Simulation summary

r2SCAN+rVV10 gives the reaction Ti* + 4 F* + 4 HNMe2(g) → Ti vacancy + Ti(NMe2)4(g) + 4 HF(g) at a top Ti atom (originally bonded to 4 O and 2 F) on fluorinated anatase TiO2(101), with 10.3 F per nm² (1.16 nm² cell) (remark: this method missed its lab check on which materials etch) an overall reaction energy per atom removed of 7.76 eV. RPBE//r2SCAN+rVV10 predicts that the reaction Hf* + 4 F* + 2 PEt3(g) → Hf vacancy + HfF4(PEt3)2(g) at a top Hf atom (originally bonded to 6 F; already out on the surface, 6.3 Å from its lattice site) on fluorinated monoclinic HfO2(-111) surface at a F coverage of 18.3 nm⁻² (in a rebuilt form of the surface, 1.31 nm² cell) (remark: not checked against measurements; the surface has many rebuilt forms, and lower ones may exist; the surface is metastable, as it has a lower form) has an overall reaction energy per atom removed of 0.21 eV. HSE06-D3(BJ)//r2SCAN+rVV10 predicts that the reaction Hf* + 4 F* + en(g) → Hf vacancy + HfF4(en)(g) (en = ethylenediamine) at a top Hf atom (originally bonded to 6 F; already out on the surface, 6.3 Å from its lattice site) on fluorinated monoclinic HfO2(-111) surface at a F coverage of 18.3 nm⁻² (in a rebuilt form of the surface, 1.31 nm² cell) (remark: not checked against measurements; the surface has many rebuilt forms, and lower ones may exist; the surface is metastable, as it has a lower form) has an overall reaction energy per atom removed of 0.59 eV. HSE06-D3(BJ)//r2SCAN+rVV10 gives the etch reaction ZnCl2(s) + PEt3(g) → ZnCl2(PEt3)(g) of periodic bulk crystal of ZnCl2 (space group Pna21) (remark: only r2SCAN+rVV10 has a lab check's verdict) an overall reaction energy per atom removed of 0.34 eV. ωB97M-V//r2SCAN+rVV10 gives the reaction Al* + 3 HCl(g) + 2 PEt3(g) → Al vacancy holding 3 H + AlCl3(PEt3)2(g) at a top Al atom (originally bonded to 3 O) on bare alpha-Al2O3(0001) (1.37 nm² cell) (remark: not checked against measurements) an overall reaction energy per atom removed of -3.64 eV. ωB97M-V//r2SCAN+rVV10 predicts that the reaction Cu* + Cl* + iPrOH(g) → Cu vacancy + Cu(OiPr)(g) + HCl(g) at a top Cu atom (originally bonded to 3 Cl) on CuCl(110) (1.60 nm² cell) (remark: r2SCAN+rVV10 missed its lab check on which materials etch; the whole slab distorted, so it may not be the real surface) has an overall reaction energy per atom removed of 4.17 eV. rev-vdW-DF2//r2SCAN+rVV10 gives the reaction Zr* + 4 F* + 2 iPrOH(g) → ZrF2(OiPr)2(g) + 2 HF(g) at the added Zr atom (originally bonded to 6 F) on β-ZrF4(100) plus one ZrF4 formula unit (1.54 nm² cell) (remark: r2SCAN+rVV10 missed its lab check on which materials etch) an overall reaction energy per atom removed of 2.05 eV. HSE06-D3(BJ)//r2SCAN+rVV10 gives the reaction Hf* + 4 F* + HNMe2(g) → Hf vacancy + HfF3(NMe2)(g) + HF(g) at a top Hf atom (originally bonded to 6 F) on amorphous HfOF2 model (1.39 nm² cell) (remark: r2SCAN+rVV10 missed its lab check on which materials etch; one site of one small amorphous model) an overall reaction energy per atom removed of 3.58 eV.